Calculated properties

With rev-vdW-DF2, we obtain for the band of the umbrella of CH3 bonded to Si (3 modes per cell) at the reacting site before the step O-SiMe3* + Al2Me6 → O-Al2Me5* + SiMe4 (earlier: SiMe3(NMe2) binds at O-H and loses NMe2 as HNMe2) on (101) surface of α-cristobalite SiO2 with 4.9 Q³ silanols/nm² (cell covering 1.6 square nanometres) (remark: such values missed their lab check in r2SCAN+rVV10) a harmonic wavenumber (intensity-weighted mean) of 1243 cm-1.